KSbSe₂ in R3̄m
functional: GGA-PBEsol
density: 4.646 g/cm3
average nearest-neighbor distance: 2.978 Å
a: 4.153 Å
lattice constant c: 22.88 Å
⟨dNN⟩ (K site, 6-fold coordination): 3.262 Å

SnCa₂GeSe₄ in P2/m, ε_biax = -2.25% in the (001) plane, all other strains zero
functional: r2SCAN meta-GGA
strain energy per atom: 10.30 meV atom⁻¹
avg. in-plane stress (+ = tension): -2.967 GPa

MnNi₂Co in R3̄m
functional: GGA-PBEsol
lowest zone-center optical phonon frequency (negative if imaginary): 117.2 cm⁻¹

ZnIr₂V in P4/mmm, (001) in-plane biaxial strain of -2%
functional: GGA-PBEsol
near-Fermi-level density of states (DOS, window half-width ≈ 0.2 eV): 0.793 states/eV per atom
mean carrier speed at the Fermi energy: 4.951 10⁵ m/s
strain energy per atom: 9.141 meV atom⁻¹
avg. in-plane stress (+ = tension): -5.277 GPa